Computed values

Calculations on a vacancy of O at the 180° domain wall on (100) in polar orthorhombic (Pca21) HfO2 (with the tetragonal pattern kept and the polar layers in register, charge +1, defect at (0.25, 0.75, 0.25) of the non-polar parent's cell, 3-fold O site, one defect per 51 Å² of wall) with PBEsol on r²SCAN+rVV10 geometries (remark: not checked against measurements; the wall slides freely from some places; the fixed cell favours places midway through a step; uncorrected for its images' field, which can attract the wall) yield a binding energy of the defect to the domain wall, positive for attraction of 0.195 eV.